compound & symmetry & experiment & theory & result \\
\hline
Sr₆NbO₈ & Fm3̄m, #225 & - & r²SCAN & density 4.81 g/cm³; energy above competing phases 65 meV/atom; cohesive energy 5.62 eV/atom \\
Cu3Sn & P63/mmc & Cu3Sn (phase not stated): formation enthalpy = -0.0867 eV/atom & r²SCAN & energy of formation 0.03 eV/atom \\